DFT results

SiGe3S4Se4 [P1], neutral V_{Ge} center (site 1 of 3), vs. pure elements, 36 atoms/cell; PET-OMat-S (machine-learned potential); formation energy 2.74 eV
nickel oxide [R-3m], neutral V_{Ni} center, 28-site supercell, μ_O at the O-rich limit; PBEsol; formation energy -1.45 eV
NiTi2 [Fm-3m], neutral Ti_{Ni} center, 24-site supercell, μ_Ti at the Ti-rich limit; PET-OMat-S (machine-learned potential); formation energy 2.86 eV
2H-tungsten diselenide, neutral V_{W} center, 24-site supercell, μ_Se at the Se-rich limit; PBE+D3(BJ); formation energy 3.18 eV